{"compound": "the reaction Co(iPr-amd)2* → Co(iPr-amd)* + iPr-amd* on Si-terminated CoSi2(111)", "system": "iPr-amd: N,N'-diisopropylacetamidinate", "method": "harmonic transition-state theory on optB88-vdW//rev-vdW-DF2", "remark": "the same calculation in rev-vdW-DF2 missed its lab check on barriers", "200 °C forward rate constant, log10(k/s⁻¹)": 7.8, "300 °C forward rate constant, log10(k/s⁻¹)": 8.6, "400 °C forward rate constant, log10(k/s⁻¹)": 9.2, "log10(k_rev/s⁻¹) at 300 °C, per site at unit coverages": -12.7}